Crystal & Space group & Method & Result \\
\hline
CsLi₃(N₃)₄ & C2 & DFT (r2SCAN) & net spin moment 0.0 μB per atom \\
Ta₄PdS₂ & I4/mmm & r²SCAN+rVV10 & mass per unit volume 12.98 g/cm3; energy above the convex hull of competing phases 272 meV atom⁻¹; atomization energy per atom 6.75 eV per atom; N(EF) 0.96 per eV per atom \\
RbCaCl₃ & R3̄ & hybrid DFT (HSE06) & calculated direct gap Eg^dir 6.82 eV \\
TlIn(SeO₄)₂ & P321 & DFT (r2SCAN) & net spin moment 0.0 μB per atom \\